{"compound": "amorphous InGaZnO4 quenched at 270 K/ps", "system": "Zn atom (bonded to 4 O; 2.74 Å from the defect) at an O vacancy (charge +2; the missing O was bonded to 1 In, 1 Ga and 2 Zn; nearest metals Ga at 2.2 Å, In at 2.4 Å, Zn at 2.7 Å, Zn at 2.9 Å and Ga at 3.3 Å)", "method": "HSE06 on r2SCAN geometries", "remark": "such values missed their lab check; a learned potential made the glass", "quadrupole coupling C_Q of ⁶⁷Zn [MHz]": -31.6}